DFT results

## Sr2Zn2Al (#71)
DFT (PBEsol) results
Debye temperature (elastic): 255.8 K

## K2NaLiCu4Se4 (#12)
MACE-MPA-0 (machine-learned potential) results
Debye temperature (elastic): 232.8 K

## ZnScS2 (#166)
HISS results
Debye temperature (elastic): 406.2 K

## CrFe2ScN (#123)
PET-OMat-S (machine-learned potential) results
Debye temperature (elastic): 493.0 K

## MgHfZn (#107)
DFT (PBEsol) results
Debye temperature (elastic): 295.3 K

## B4P2AsSb (#160)
DFT (PBEsol) results
Debye temperature (elastic): 711.9 K

## VRuIr2O8 (#71)
DFT (PBEsol) results
remark: doubtful
Debye temperature (elastic): 500.7 K

## Cs2AgBr (#160)
DFT (PBEsol) results
Debye temperature (elastic): 88.28 K

## MoRh2Cu (#139)
DFT (PBEsol) results
Debye temperature (elastic): 439.0 K

## In3Al3As5Sb (#8)
PET-OMAD-S (machine-learned potential) results
Debye temperature (elastic): 267.0 K

## SrLaPdIn (#216)
DFT (PBEsol) results
Debye temperature (elastic): 105.2 K

## In3PAsSb (Cm)
PET-OMAD-S (machine-learned potential) results
Debye temperature (elastic): 227.6 K

## CsRbH2I4 (#97)
DFT (LDA) results
Debye temperature (elastic): 112.4 K

## KNaIn2I2Br2 (#10)
PET-OMAD-S (machine-learned potential) results
Debye temperature (elastic): 132.1 K

## SrLa2S2H4 (I4/mmm)
SOGGA results
Debye temperature (elastic): 396.5 K

## Y2CdCu (P4/mmm)
DFT (PBEsol) results
Debye temperature (elastic): 259.2 K

## Ba2AgAs (#166)
DFT (r2SCAN) results
Debye temperature (elastic): 155.9 K

## Fe6CoNi3 (#38)
PET-OMat-S (machine-learned potential) results
Debye temperature (elastic): 335.4 K

## V3Nb3Pt2 (Pmm2)
DFT (PBEsol) results
Debye temperature (elastic): 385.5 K

## MgCd3Hg2S6 (P3m1)
N12 results
Debye temperature (elastic): 215.3 K

## Ga6Si5 (#167)
hybrid DFT (HSE06) results
Debye temperature (elastic): 446.3 K

## Cd4SeSPo2 (I-4)
DFT (LDA) results
Debye temperature (elastic): 146.9 K

## Ca2PtO4 (#55)
vdW-DF-cx results
Debye temperature (elastic): 444.2 K

## BaMg2O3 (#71)
DFT (r2SCAN) results
Debye temperature (elastic): 525.1 K

## InGa2SbAs2 (Cm)
DFT (PBEsol) results
Debye temperature (elastic): 270.1 K

## MoB3 (C2/m)
DFT (PBEsol) results
Debye temperature (elastic): 874.9 K

## Zr2MoRu (Fm-3m)
DFT (PBEsol) results
Debye temperature (elastic): 352.1 K

## Mg3Rh2Cu (#65)
DFT (PBEsol) results
Debye temperature (elastic): 406.0 K

## ScGaN2 (#166)
DFT (PBEsol) results
Debye temperature (elastic): 724.3 K

## Ti2Pt2GeSi (#160)
DFT (LDA) results
Debye temperature (elastic): 352.6 K

## RbSnAs (P3m1)
hybrid DFT (HSE06) results
Debye temperature (elastic): 188.2 K

## LaAl4AgS8 (#160)
DFT (PBEsol) results
Debye temperature (elastic): 385.1 K